Computed values

Task: estimate the r2SCAN meta-GGA result for Ti on Si's site next to a vacancy of Si in 4H-SiC (P63mc) (in its lowest form at each charge) (remark: not checked against measurements).
Answer: lowest of the three principal elastic dipole components, charge -3, Fermi level pinned to the VBM (positive = lattice dilation) 8.6 eV, middle of the three eigenvalues of the elastic dipole P, charge state q = -3, Fermi level pinned at the VBM, P > 0 for expansion 12.5 eV and largest principal value of the elastic dipole tensor in charge state -3 with the Fermi level at the VBM (positive for lattice expansion) 14.5 eV